Calculated properties

| Crystal | System | Functional | Surface energy [J/m²] |
|---|---|---|---|
| YAP (YAlO3) | (121) facet | GGA-PBEsol | 1.6 |